When MgCd2FeSn2O8 in Pmc21 is calculated with r2SCAN+U, the V/N is 11.6 A^3/atom.
We ran r2SCAN+U on Cu3WO5 (copper tungsten oxide) in Amm2, no. 38 and found that its V/N is 12.8 A^3/atom.